{"compound": "Ti4CoAl3", "space_group": "Cm", "system": "(010) surface, 7.5 Å film", "method": "hybrid DFT (HSE06)", "work function [eV]": 3.62}
{"compound": "kotulskite (palladium monotelluride)", "space_group": "P63/mmc", "system": "Bi_Te center, substitution level 1/16", "method": "r2SCAN+SOC", "density of states within about 0.4 eV of the Fermi level [states/eV per atom]": 0.482}